Calculated properties

| Crystal | System | Functional | Remark | Result |
|---|---|---|---|---|
| the reaction Ru(C2H5)Cp(CO)2* → Ru(C2H5)Cp(CO)* + CO* on Ru(0001) precovered with 5.0 O per nm² | 1.59 nm² cell | harmonic transition-state theory on rev-vdW-DF2 | this method missed its lab check on clean surfaces' barriers; may be too fast, as any rise to the separated fragments isn't counted | log10 k_fwd (s⁻¹) at 200 °C 12.1; log10 k_fwd (s⁻¹) at 300 °C 12.3; log10 k_fwd (s⁻¹) at 400 °C 12.4; log10 of the unblocked reaction probability per gas-surface encounter at 300 °C (no blocking by the layer) 0.0 |
| Mo(C6H6)(CO)3* dissociation into Mo(C6H6)(CO)2* and CO* on Mo(110) with 9.1 preadsorbed NH per nm² | 1.75 nm² surface supercell | harmonic transition-state theory on rev-vdW-DF2 | this method missed its lab check on clean surfaces' barriers; the layer rearranges into a lower form than its reference; the barrier may be too high, as the path starts above the reactants' lowest state; counts from the reactant's rearranged layer; the top may be too high, as its layer is in a higher form than the reactant's; may be too fast, as any rise to the separated fragments isn't counted | log10 k_fwd (s⁻¹) at 200 °C -0.4; log10 k_fwd (s⁻¹) at 300 °C 1.9; log10 k_fwd (s⁻¹) at 400 °C 3.5 |
| reaction Rh(CH2CHCHCH2)(Cp)* → Rh(cyclo[CCHCHCHCH])(CH2CHCHCH2)* + H* on Rh(111) precovered with 1.9 (Cp) per nm² | 1.57 nm² surface supercell | harmonic transition-state theory on r2SCAN+rVV10//rev-vdW-DF2 | the same calculation in rev-vdW-DF2 missed its lab check on clean surfaces' barriers; an adsorbate's ring lies on the surface, and has nearly left its metal; an adsorbed state may be short-lived; the slab's lower magnetic state isn't used; may be too fast, as any rise to the separated fragments isn't counted | log10 k_fwd (s⁻¹) at 200 °C 9.2; log10 k_fwd (s⁻¹) at 300 °C 9.8; log10 k_fwd (s⁻¹) at 400 °C 10.2 |
| dissociation of adsorbed NH3 into adsorbed NH2 and H on F-precovered Ir(211) (14.6 F atoms per nm²) | 1.09 nm² surface supercell | harmonic transition-state theory on rev-vdW-DF2 | this method missed its lab check on clean surfaces' barriers; the layer has a lower arrangement that the search missed; the barrier may be too high, as the path starts above the reactants' lowest state; the surface itself rearranges; the layer rearranges into a higher form than its reference, and a lower one may exist | log10 k_fwd (s⁻¹) at 200 °C -19.8; log10 k_fwd (s⁻¹) at 300 °C -14.0; log10 k_fwd (s⁻¹) at 400 °C -10.0; log10 of the unblocked reaction probability per gas-surface encounter at 300 °C (no blocking by the layer) -7.4 |